First-principles data

1. rutile TiO2 in P42/mnm, Hg-on-Ti substitution, charge state -1, total spin 1/2, approximate point group Ci (-1): HSE06 hybrid DFT (remark: this charge is never the stable one) net spin on all the Hg atoms 0.26 electrons, net spin on all the O atoms 0.75 electrons, net spin on all the Ti atoms -0.01 electrons